Calculated properties

monoclinic HfO2 [P21/c], vacancy of Hf next to a vacancy of O, charge -3, spin 1/2, on the O site with 3 Hf at a mean 2.08 Å, about C1 symmetry, nucleus: Hf with 7 O at 2.05 to 2.25 Å, 3.37 Å from the atom with the most spin by DFT-HSE06 (remark: hardly checked against measurements for such a metal; the orbital term is left out, and may be large; the isotropic part lacks core polarization) => hafnium-177 hyperfine interaction tensor eigenvalue closest to zero 22.2 MHz, principal component of A(¹⁷⁷Hf) with the second-largest magnitude 23.3 MHz, ¹⁷⁷Hf A-tensor eigenvalue of largest magnitude 24.3 MHz